First-principles data

formula  space group  system  theory  work function [eV]
intermetallic Cu2ZnAl2 (100)  Pmmn  4.1 Å film  hybrid DFT (HSE06)  4.38
intermetallic Ba2SrPd (010)  Immm  6.1 Å film  DFT-PBEsol  2.33
intermetallic VGa3 (100)  I4/mmm  9.2 Å film  WC  4.57
intermetallic Pt8PdAl2 (100)  C2/m  13.3 Å film  DFT (r2SCAN)  4.93
intermetallic Ba2MgAu (110)  P4/mmm  11.4 Å film  r²SCAN+SOC  2.38
intermetallic BaLa3  -  (11-20) thin film, about 11 Å thick  DFT (r2SCAN)  2.59
intermetallic Pt2Al3  -  (11-20) thin film, about 8 Å thick, with Ge for the outermost Al  hybrid DFT (HSE06)  4.78
YNbN2 (yttrium niobium nitride)  Pnma  (100) slab, 14.0 Å film  AM05  3.29